1. Fm-3m GeTe(110) on Cmc21 BaZnF4(010): r2SCAN+rVV10 work per unit area to separate the interface into two free surfaces 0.37 J m-2, shortest film–substrate distance 3.20 angstrom, interface dipole potential step ΔV 0.10 eV
2. P21/c Ag2SiS3(001) covered by Pn-3m SiC2N4(100): r2SCAN+rVV10 work per unit area to separate the interface into two free surfaces 0.36 J m-2, shortest film–substrate distance 2.23 angstrom, interface dipole potential step ΔV 1.50 eV
3. R-3m RbSmO2(0001) covered by C2/m MgV2O6(001): r2SCAN+rVV10 work per unit area to separate the interface into two free surfaces 0.31 J m-2, shortest film–substrate distance 2.93 angstrom, interface dipole potential step ΔV 2.80 eV
4. R-3m LaCuO2(01-12) on P-4m2 InGaSb2(001) [zincblende (100)]: r2SCAN+rVV10 work per unit area to separate the interface into two free surfaces 0.78 J m-2, shortest film–substrate distance 1.93 angstrom, interface dipole potential step ΔV -1.70 eV
5. Pm-3m LaSn3(100) on P63/mmc Tb(10-11): r2SCAN+rVV10 work per unit area to separate the interface into two free surfaces 2.75 J m-2, shortest film–substrate distance 3.04 angstrom, work function of LaSn3 minus that of Tb 1.25 eV
6. bilayer PbF4: r2SCAN+rVV10 energy per unit area required to separate the layers 0.425 J m-2, interfacial shear stiffness 35.3 GPa/nm, interlayer gap measured between outermost atom centers -0.095 angstrom
7. Pt(111)/TaN-ended Ta2N(−12−11) stack: r2SCAN+rVV10 (remark: this method failed its lab check) reversible work per unit area to separate the interface into two free surfaces 5.01 J m-2, work of adhesion (capped at twice the metal surface energy) 4.20 J m-2, contact angle (CA) 0 degrees
8. I4/mcm Mo5Si3(101) covered by Pm-3m Pd3Sn(111): r2SCAN+rVV10 work per unit area to separate the interface into two free surfaces 3.34 J m-2, shortest film–substrate distance 2.42 angstrom, work function of Pd3Sn minus that of Mo5Si3 0.30 eV
9. Cmcm LaRh(010) covered by Pm-3n Mo3Si(110): r2SCAN+rVV10 work per unit area to separate the interface into two free surfaces 2.92 J m-2, shortest film–substrate distance 2.61 angstrom, work function of Mo3Si minus that of LaRh 1.11 eV
10. Cmc21 WP2(111) on R-3m RbLaS2(0001): r2SCAN+rVV10 (remark: this method failed a lab check: work of separation) work per unit area to separate the interface into two free surfaces 0.28 J m-2
11. R-3m MoB2(10-14) covered by C2/m Ni3Sn4(001): r2SCAN+rVV10 work per unit area to separate the interface into two free surfaces 2.50 J m-2, shortest film–substrate distance 2.03 angstrom, work function of Ni3Sn4 minus that of MoB2 -0.38 eV
12. Pnnm RuAs2(010) covered by F-43m GaAs(110): r2SCAN+rVV10 work per unit area to separate the interface into two free surfaces 1.54 J m-2, shortest film–substrate distance 2.46 angstrom, interface dipole potential step ΔV -0.02 eV